As1 Ga1, Au-for-Ga substitution (Au<sub>Ga</sub>), charge +1, spin 3/2, about C3v symmetry, nucleus: As with 3 Ga at 2.45 to 2.46 Å and 1 Au at 2.52 Å, 2.52 Å from the atom with the most spin, mean of 3 alike by PBEsol on HSE06 geometries (remark: the ground state is unsure; not a gapped ground state in this method; the isotropic part lacks core polarization; in a test radical the isotropic part was over 25% off the all-electron value) → isotropic ⁷⁵As hyperfine coupling a 16.3 MHz, axial ⁷⁵As hyperfine coupling b (A∥ = a + 2b) 17.4 MHz